{"compound": "SbAs (antimony arsenide)", "space_group": "#160", "method": "DFT-PBEsol", "remark": "doubtful: it includes the strain energy of another functional's geometry", "energy of mixing from Sb and As in the R-3m structure [meV/atom]": -10.64}